Computed values

Hf2Ge [I4/mcm, #140], (100) surface, 13.1 Å film | r2SCAN | γ_surf: 2.6 J/m²
In3Ga2As2Sb3 [I-4m2, #119], (100) surface, 8.7 Å film | PBEsol | γ_surf: 0.5 J/m²
Ir2InO6 [P-31m, #162], (11-20) surface, 7.7 Å film | r2SCAN (remark: doubtful: the cells may differ in a second way, such as a distortion that only some of them made, so their differences needn't come from the stated change) | γ_surf: 1.6 J/m²
Ti3Fe2Ga [P4/mmm, #123], (110) surface, 6.2 Å film | r2SCAN | γ_surf: 2.2 J/m²
CrPt3 [P63/mmc, #194], (0001) surface, 11.2 Å film | MACE-MPA-0 (machine-learned potential) | γ_surf: 1.6 J/m²
Ta4AuSiC2 [P-6m2, #187], (11-20) surface, 7.9 Å film | MACE-MPA-0 (machine-learned potential) | γ_surf: 2.3 J/m²
RbLiRuF6 [P312, #149], (11-20) surface, 10.6 Å film | r2SCAN | γ_surf: 0.7 J/m²
Y6Ru5Ag [Immm], (001) surface, 7.2 Å film | r2SCAN | γ_surf: 1.8 J/m²
VCrMnGe [F-43m, #216], (110) surface, 6.1 Å film | r2SCAN (remark: doubtful) | γ_surf: 1.7 J/m²
Ir4CuGa3 [I4/mmm], (100) surface, 4.2 Å film | HSE06 (remark: doubtful: it includes the strain energy of another functional's geometry) | γ_surf: 2.1 J/m²
LaCoIrGe2 [I-4m2, #119], (100) surface, 8.2 Å film | HSE06 (remark: doubtful: it includes the strain energy of another functional's geometry) | γ_surf: 1.6 J/m²
Rh2Co3 [R-3m, #166], (10-11) surface, 11.2 Å film | PBEsol | γ_surf: 2.6 J/m²